Calculated properties

According to r²SCAN, an O atom (bonded to 3 Ga at 1.85 to 1.89 Å) in amorphous Ga2O3 (defect-free, quenched sample 6) (remark: such values missed their lab check; a learned potential made the glass) has a C_Q(¹⁷O) of 5.39 MHz and a quadrupolar asymmetry of 0.19. At the DD-PBE0 on HSE06 geometries level, a defect pair of Cl substituting for C and N substituting for C in 4H-SiC (4H polytype, charge -1, spin 1/2, on the hexagonal site of C and the hexagonal site of C, about C1 symmetry, nucleus: C with 4 Si at 1.83 to 1.89 Å, 1.83 Å from the atom with the most spin) (remark: rough, as it's sensitive to the k-mesh) shows an A_iso(¹³C) of 29.2 MHz and a dipolar ¹³C hyperfine coupling constant T (A∥ = a_iso + 2T) of 2.00 MHz. According to HSE06 ΔSCF on r²SCAN geometries, an In atom (with a share of the trapped electrons; neighbours O at 2.12, 2.12 and 2.18 Å; nearest metal In at 2.85 Å; 3.11 Å from the defect) at interstitial H (charge -1; as a hydroxyl; nearest metals Zn at 2.4 Å, In at 2.5 Å, Zn at 2.6 Å, In at 2.8 Å and In at 3.1 Å) in amorphous In-Zn-O with In:Zn = 2:1 (remark: not checked against measurements; a learned potential made the glass; metals trap two of the electrons, and in HSE06 such forms are almost never as stable as charge +1; includes a lasting rearrangement of the glass; without the cell's charged background, about 0.2 eV higher per unit of positive charge) has an In 3d BE shift vs. mean In BE of the defect-free film of -0.01 eV. At the r²SCAN level, a Zn atom (neighbours O at 1.91, 1.93 and 1.94 Å; nearest metal Zn at 3.14 Å; 2.66 Å from the defect) at an O vacancy (charge +2; the missing O was bonded to 3 In and 1 Zn; nearest metals In at 2.2 Å, In at 2.4 Å, Zn at 2.7 Å, In at 2.7 Å and Zn at 2.9 Å) in amorphous In-Ga-Zn-O (In:Ga:Zn = 3:1:1) (remark: not checked against measurements; a learned potential made the glass; without the cell's charged background, about 0.2 eV higher per unit of positive charge; with the core hole its sign may differ) shows an initial-state Zn 1s core-level shift (CLS) from the mean Zn binding energy in the defect-free film of 0.78 eV and a defect-induced initial-state shift in the Zn 1s binding energy of the same atom of 0.80 eV.